Simulation summary

Compound, Space group, Case, Method, Remark, Result
CaPt2AlSi, P4/nmm, -, optB88-vdW, -, density of states within about 0.2 eV of the Fermi level 0.589 states/eV per atom
Ti2Ta5, I4/mmm, "neutral point defect V_Ta (next to 13 Ta and 1 Ti), 35-atom host supercell, Ta-rich regime", r2SCAN, -, defect formation energy 2.6 eV
AlGa3Se6, Cm, -, r2SCAN, doubtful, mean electron mass 0.24 electron masses
PdAu2Sn4, C2/m, "(1 1 0) slab, d_slab = 11.7 Å", vdW-DF3-opt1, -, density of states within about 0.2 eV of the Fermi level 0.433 states/eV per atom
W2Ni5Pt, Fmmm, close pair, r²SCAN+SOC, -, density of states within about 0.4 eV of the Fermi level 0.379 states/eV per atom
Mo3SnS4Se4, P3m1, "point defect P_S (site 2 of 4), 1 out of 12", SG4, -, density of states within about 0.4 eV of the Fermi level 0.213 states/eV per atom
Sc4HfAl2, R-3m, "(10-11) slab, d_slab = 12.3 Å", PBEsol, -, surface energy 1.5 J/m²
ZrMnPt2, I-4m2, "(1 0 0) slab, d_slab = 7.8 Å", vdW-DF-C09, doubtful: it includes the strain energy of another functional's geometry, surface energy 2.7 J/m²
FrKI2, R-3m, "(10-10) slab, d_slab = 12.0 Å", HISS, doubtful: it includes the strain energy of another functional's geometry, surface energy 0.2 J/m²
PtNi2, C2/m, -, PBEsol, -, net moment 0.6 μB per atom
BaPd4Bi2, P42/mnm, "point defect Cd_Bi, 1 out of 8", r2SCAN, -, substitution energy 0.2 eV
ZrTiSb2, P21, "neutral point defect V_Zr, 32-atom supercell, elemental reference states", r²SCAN+SOC, doubtful: it includes the strain energy of another functional's geometry, defect formation energy 2.6 eV
CoPt3, R-3m, "(11-20) slab, d_slab = 6.8 Å", r2SCAN, -, density of states within about 0.2 eV of the Fermi level 0.936 states/eV per atom; spin polarisation near the Fermi level -20.04 %; largest spin moment on one atom 2.303 μB
Cd2HgO3, Imm2, "(0 1 0) slab, d_slab = 10.8 Å", HLE17, -, ionization potential 7.1 eV
Sc4Li3AgSe8, I-4, -, HSE06, -, energy of formation -1.6 eV per atom
TiNb, P4/nmm, "(100) surface, 13.0 Å film", PBEsol, -, density of states within about 0.2 eV of the Fermi level 1.543 states/eV per atom
Ba2SeTe, R-3m, "point defect Bi_Te, 1 out of 7", PBEsol+D3, -, net spin moment of the cell 1 μB; largest spin moment on one atom 0.553 μB
TiCo3, P63/mmc, "(0001) slab, d_slab = 10.3 Å", PBEsol+DMFT, -, largest lasting moment of a d shell in the paramagnet 0.575 μB; largest instantaneous moment of a d shell 1.629 μB; mass enhancement of the quasiparticles 1.857
Ti5Ru4Pd, P4/mmm, "(1 1 0) slab, d_slab = 8.7 Å", r2SCAN, -, density of states within about 0.2 eV of the Fermi level 0.633 states/eV per atom
SrO2, Immm, "(010) surface, 10.9 Å film", PBEsol+D3(BJ), -, electron affinity 2.2 eV
BaGa2Ge2, P-3m1, "(10-11) slab, d_slab = 10.0 Å", LDA, doubtful, work function 3.4 eV
LaCoBC, P4/nmm, "(0 0 1) slab, d_slab = 7.7 Å", PBEsol, -, work function 2.8 eV
MgCd2SSe2, P3m1, "(11-20) surface, 7.8 Å film", HSE06, -, calculated band gap 2.4 eV
LaIrH6, R-3m, "point defect Ce_La, 1 out of 4", PBEsol+SOC, -, calculated widest gap near the Fermi level 1.633 eV; calculated gap between filled and empty levels 0.114 eV